Calculated properties

Within rev-vdW-DF2, the platinum (111) surface with adsorbed CH2CHCH2 (simulation cell of 1.29 nm² in the surface plane) is found to have an adlayer formation energy per adsorbate at 0.8/nm², with gaseous CH4 and H2 as reference states of 1.64 eV, an adlayer formation energy per adsorbate at 1.6/nm², with gaseous CH4 and H2 as reference states of 1.70 eV, an adlayer formation energy per adsorbate at 2.3/nm², with gaseous CH4 and H2 as reference states of 1.75 eV, an adlayer formation energy per adsorbate at 3.1/nm², with gaseous CH4 and H2 as reference states of 1.81 eV, an adlayer formation energy per adsorbate at 3.9/nm², with gaseous CH4 and H2 as reference states of 1.96 eV and an adlayer formation energy per adsorbate at 4.7/nm², with gaseous CH4 and H2 as reference states of 2.24 eV.

CHC(C)CH* → CHCC* + CH* on Mo(111) was studied in harmonic transition-state theory on r2SCAN+rVV10//rev-vdW-DF2 (remark: the same calculation in rev-vdW-DF2 missed its lab check on barriers; the barrier may be too low, as DFT didn't follow the whole path), where its log10 k_fwd (s⁻¹) at 200 °C equals 5.5, its log10 k_fwd (s⁻¹) at 300 °C equals 6.9, its log10 k_fwd (s⁻¹) at 400 °C equals 7.9 and its log10 kb (s⁻¹ per site, unit coverages) at 300 °C equals 2.9.

The complex formed by oxygen on the nitrogen site and magnesium on the silicon site in beta-trisilicon tetranitride (#176) (charge +1, spin 1, on the N site with 3 Si at a mean 1.74 Å, about C1 symmetry, nucleus: Si with 4 N at 1.71 to 1.74 Å, 4.12 Å from the atom with the most spin) was studied in r2SCAN on HSE06 geometries (remark: the isotropic part lacks core polarization), where its A_iso(²⁹Si) equals 10.1 MHz and its anisotropic part b of the silicon-29 hyperfine interaction (where A∥ = a + 2b) equals 0.18 MHz.

Within HSE06 on r2SCAN geometries, an O atom (bonded to 2 In, 1 Ga and 1 Zn; 2.55 Å from the defect) at interstitial H (charge +1; as a hydroxyl; nearest metals Zn at 2.2 Å, In at 2.6 Å, Ga at 2.7 Å, In at 2.8 Å and Ga at 2.9 Å) in non-crystalline InGaZnO4 (remark: such values missed their lab check; a learned potential made the glass) is found to have an electric quadrupole coupling constant C_Q of the O-17 nucleus of -3.54 MHz.

A surface Ru atom (bonded to H and 9 Ru; 1.2 Å below the adsorbate-free surface's top heavy atom) beside reacted HI (split into I (on Ru) and H (on Ru)) on Ru(0001), with a quarter layer of O in hcp hollows (2×2) (coverage 0.99 per nm²) was studied in r2SCAN ΔSCF on r2SCAN+rVV10 geometries (remark: its lab check passed, but had no case like this; other products may be lower), where its Ru 3d5/2 binding energy (referenced to the Fermi level, calibrated to one measured line) equals 279.46 eV, its Ru 3d5/2 core-level shift with respect to the substrate line equals -0.53 eV, its initial-state contribution to the substrate-referenced ruthenium 3d5/2 binding-energy shift equals -0.43 eV and its final-state contribution to the Ru 3d5/2 core-level shift relative to the substrate peak equals -0.10 eV.

the gas-phase dissociation MoF5(NCO) → MoF4(NCO) + F was studied in r2SCAN-D4//ωB97X-D3(BJ) (remark: not checked against measurements), where its bond dissociation energy (BDE) at 0 K equals 4.07 eV.

(cyclopentadienyl)tris(dimethylamido)hafnium adsorbed on a full inhibitor layer of butanal (bound by butanal → C4H7O* + ½ H2; 4.0 per nm²) on W (110), bare (A = 1.48 nm², P = 10 Pa) was studied in transition-state theory on optB88-vdW//r2SCAN+rVV10 (remark: not checked against measurements; with estimated vibrations), where its log10 of the equilibrium site occupancy (fraction of sites) by the intact molecule at 250 °C, neglecting reactions equals -8.0.

The band of the rock of CH3 bonded to N (mixed with the rock of CH3 bonded to C; the lower in wavenumber of 2 such; 4 modes per cell) at the reacting site after the step O-H* + O-Hf(NEtMe)3* → (O)2Hf(NEtMe)2* + HNEtMe (earlier: Hf(NEtMe)4 binds at O-H and loses NEtMe as HNEtMe) on a-SiO2 surface at a coverage of 4.1 OH/nm² (lateral cell size 1.5 nm²) was studied in r2SCAN+rVV10 (remark: one small patch, and a learned potential made the glass; the product may have lower forms), where its assigned motion's contribution to the vibrational band equals 50 %.

A Ga atom (neighbours O at 1.84, 1.87 and 1.98 Å; nearest metal Ga at 2.86 Å; 1.95 Å from the defect) with the most spin in its sphere at an O vacancy holding one H (charge 0; as H on metal; the missing O was bonded to 2 Ga and 1 Zn; nearest metals Ga at 1.6 Å, Ga at 2.0 Å, Zn at 2.2 Å, Ga at 3.3 Å and Ga at 3.5 Å) in amorphous gallium-zinc oxide (1:1 Ga:Zn) was studied in HSE06 on r2SCAN geometries (remark: not checked against measurements; a learned potential made the glass; it may ionize in a larger cell; this method's Ga and In couplings were 30 to 70% too small in two measured radicals; the isotropic part lacks core polarization; this form is never the stable one in HSE06), where its isotropic hyperfine coupling a_iso of gallium-69 equals 3819 MHz, its principal hyperfine parameter Aii(⁶⁹Ga), smallest by absolute value equals 3745 MHz, its ⁶⁹Ga HFC tensor principal value of intermediate magnitude equals 3746 MHz and its largest-magnitude principal component of the gallium-69 hyperfine interaction equals 3967 MHz.

Within r2SCAN-D4//ωB97X-D3(BJ), gas-phase negative ion formation via e⁻ + GeH2FCl → GeHFCl + H⁻ (remark: not checked against measurements) is found to have a thermodynamic energy threshold E_thr at 0 K of 2.64 eV.

an adlayer of dmbd on Al-terminated RuAl(100) (1.61 nm² cell, dmbd: 2,3-dimethylbutadiene) was studied in rev-vdW-DF2 (remark: not checked against measurements; at best metastable in rev-vdW-DF2; a forced packing, past saturation), where its average binding energy per adsorbate at 5.0 per nm², with negative meaning bound equals 0.58 eV.

Within CCSD(T)//ωB97X-D3(BJ), dissociative ionization of gaseous RuF2(NH2) into RuF(NH2) + F⁺ + 2 e⁻ by electron impact (remark: not checked against measurements; a ground state's spin is unsure) is found to have a thermodynamic energy threshold E_thr at 0 K of 21.22 eV.

Within r2SCAN+rVV10, the reaction Si-C + HF → Si-F + H-C of one molecule with one Si-C bond in hydrogenated amorphous silicon carbonitride (a-SiCN:H, 39 at.% H, Si36N22C28H54 cell) (one bond chosen as representative, 1.89 Å long, coordination 3 N + 1 C at the attacked Si and 2 H + 2 Si at the leaving C, angles to the bond at that C 107°, 110°, 115°) (remark: this method missed its lab check on reaction energies; the glass is a bond-switching model) is found to have a Gibbs energy of reaction ΔrG (25 °C, all partial pressures 1 bar) of 0.01 eV, a Gibbs energy of reaction ΔrG (400 °C, all partial pressures 1 bar) of 0.59 eV and a Gibbs energy of reaction ΔrG (900 °C, all partial pressures 1 bar) of 1.36 eV.

Within r2SCAN meta-GGA, Y,Ce-codoped polar orthorhombic (Pca2_1) ZrO2 with Y on 6.25% and Ce on 3.12% of the cation sites and compensating vacancies on 1.56% of the O sites (cell and ions relaxed to zero stress, single Zr29Y2CeO63 SQS cell) is found to have a mean static dielectric constant at fixed strain of 26.8, a static relative permittivity εr along the long axis a at constant strain of 22.3, a b-axis static k value at fixed strain of 28.0 and a κ along the polar axis c (static, fixed strain) of 30.0.

the gas-phase dissociation iPrCp⁻ → C8H10 (SMILES CC(C)C1=CC=C[C]1) + H⁻ (parent molecule: isopropylcyclopentadienyl radical) was studied in ωB97M-V//ωB97X-D3(BJ) (remark: not checked against measurements), where its dissociation energy at 0 K equals 5.83 eV.

GaMe3 adsorbed on bare TiN(111), ending in Ti (intact molecule, surface coverage 1.08 nm^-2) was studied in r2SCAN+rVV10 (remark: this method missed its lab check; the slab's magnetism is unchecked; the slab's magnetism is probably much exaggerated; at best metastable, as a reacted form is lower in r2SCAN+rVV10), where its ΔE_ads (negative means binding) equals -2.29 eV.

Within LAK on r2SCAN geometries, a Ga atom (bonded to 5 O; 3.08 Å from the defect) at an O vacancy holding one H (charge -1; as H on metal; the missing O was bonded to 2 In and 1 Ga; nearest metals Ga at 1.5 Å, In at 2.0 Å, In at 2.4 Å, Ga at 3.0 Å and Ga at 3.4 Å) in amorphous indium-gallium oxide (1:2 In:Ga) (remark: such values missed their lab check; a learned potential made the glass; metals trap two of the electrons, and in HSE06 such forms are almost never as stable as charge +1; the sign means little, as η is near 1) is found to have a ⁷¹Ga C_Q of -15.0 MHz.

Within r2SCAN+rVV10, the reaction Si-O + HF → Si-F + H-O of one molecule with one Si-O bond in fluorosilicate glass (SiOF) with 7% F (modelled as Si36F8O68) (at one 1.62 Å bond picked for a low transition state, with the attacked Si bonded to 1 F and 3 O, and the leaving O to 2 Si at an angle of 122° to the bond, in the product) (remark: the glass is a bond-switching model; the attacked bond doesn't fully break) is found to have a separation between the Si under attack and the departing O of 2.08 Å, a distance from the molecule-derived F to the attacked Si site of 1.61 Å, a separation of the migrating hydrogen from the molecule-derived fluorine of 2.27 Å and an internuclear distance r from the migrating H to the leaving-group O of 0.97 Å.

An O atom (bonded to 4 Ga; to 3 Ga without the defect; 3.13 Å from the defect) at an O vacancy holding two H (charge 0; as two H on metals; the missing O was bonded to 3 Ga; nearest metals Ga at 1.8 Å, Ga at 1.8 Å, Ga at 2.5 Å, Ga at 3.1 Å and Ga at 3.5 Å) in non-crystalline Ga2O3 was studied in HSE06 on r2SCAN geometries (remark: such values missed their lab check; a learned potential made the glass; the sign means little, as η is near 1), where its electric quadrupole coupling constant C_Q of the O-17 nucleus equals -2.35 MHz.

Within rev-vdW-DF2 with spin-orbit coupling, a 5-layer stack of BN in Ab Bc Ca Ab Ba stacking (sites lettered from the bottom, anions in capitals) (remark: not checked against measurements) is found to have a valence band maximum at the K point with respect to the top-surface vacuum level of -5.617 eV, a projected weight of the highest-energy valence band state on layer 1 from the bottom of 100 %, a projected weight of the highest-energy valence band state on layer 2 from the bottom of 0.00 %, a projected weight of the highest-energy valence band state on layer 3 from the bottom of 0.00 %, a projected weight of the highest-energy valence band state on layer 4 from the bottom of 0.00 % and a projected weight of the highest-energy valence band state on layer 5 from the bottom of 0.00 %.

antipolar ZrO2 (orthorhombic, Pbca, No. 61) with cation-site occupancies of 3.12% Ga and 3.12% Sc and a compensating O-site vacancy fraction of 1.56% (cell and ions relaxed to zero stress, single Zr30GaScO63 SQS cell) was studied in r2SCAN+rVV10, where its O effective coordination number equals 3.4 and its d_mean(O), bond length equals 2.138 Å.

Sc4Ir7Ge6 (Im-3m) (r2SCAN structure) was studied in r2SCAN+SOC + Boltzmann transport with a constant mean free path (remark: the same calculation in r2SCAN missed its lab check), where its apparent carrier concentration from the magnitude of the mean Hall coefficient at 295 K equals 31.0 ×10²² cm⁻³ and its Hall mobility per nm of mean free path at 295 K equals 0.0787 cm²/Vs.

A Ga atom (bonded to 5 O; 3.92 Å from the defect) at an O vacancy holding one H (charge -1; as H on metal; the missing O was bonded to 2 Ga and 1 Zn; nearest metals Ga at 1.2 Å, Ga at 1.8 Å, Zn at 2.5 Å, Ga at 3.3 Å and Ga at 3.3 Å) in amorphous gallium-zinc oxide (5:1 Ga:Zn) was studied in r2SCAN meta-GGA (remark: not checked against measurements; a learned potential made the glass; metals trap two of the electrons, and in HSE06 such forms are almost never as stable as charge +1; without the cell's charged background, about 0.2 eV higher per unit of positive charge; with the core hole its sign may differ), where its Ga 1s binding energy shift in the initial-state approximation, relative to the Ga mean in the pristine film equals -0.12 eV and its change in the atom's initial-state Ga 1s binding energy on introducing the defect equals -0.25 eV.

Within LAK + defect scattering theory, interstitial Cl in Al2Sc (Fd-3m) (remark: not checked against measurements) is found to have a residual resistivity per atomic percent in the dilute limit of 31.5 μΩ cm per at.%.